crystal & space group & system & theory & remark & CBM depth below vacuum [eV] & lab value \\
\hline
CdBr2 & - & sheet & DFT (r2SCAN) & - & 3.66 & - \\
Ge5Sn(11-20) & #156 & 6.2 Å film, hydrogen-capped & DFT-PBEsol & - & 3.57 & - \\
Sc4Sb4Se8Te3S & - & atomically thin sheet & DFT (LDA) & doubtful & 4.06 & - \\
beryllium zinc oxide BeZnO2 & #156 & (11-20) slab, 5.9 Å film & HSE06@PBE & - & 3.29 & - \\
Ga3NAs2(100) & #44 & 5.6 Å film & PW91 & - & 4.47 & - \\
aluminum oxide Al2O3 & #152 & (0001) slab, 8.3 Å film & DFT (LDA) & - & 3.86 & Al2O3 (amorphous): electron affinity 3 eV \\
beta-InGaO3(100) & - & 6.3 Å film & DFT-PBEsol & - & 4.85 & - \\
3R-MoSe2 & #160 & atomically thin sheet, 2 layers & WC & doubtful & 3.93 & - \\
CdHgSSe & R3m & (11-20) surface, 8.6 Å film & PBE+D3 & - & 4.55 & - \\
In4Ga2Se3S3 & - & atomically thin sheet & RPBE & doubtful & 4.46 & - \\
Li2O & Fm-3m & (111) surface, 13.2 Å film & HSE06@PBE & - & 0.89 & - \\
BiSbTe3 & #12 & atomically thin sheet, 1 layer & PBE+D3(BJ) & - & 4.24 & - \\